| formula | functional | result |
|---|---|---|
| I-42m Cu2CdSnTe4(101) on P63mc GaN(11-20) | r²SCAN+rVV10 | interface separation energy 0.907 J m-2; minimum interfacial distance 1.92 Å; interface dipole potential step ΔV 0.473 eV |
| Pt(110)/ZrTe₂(0001) | r²SCAN+rVV10 | interface separation energy 1.50 J m-2; minimum interfacial distance 2.51 Å; work function of Pt minus that of ZrTe₂ 0.417 eV |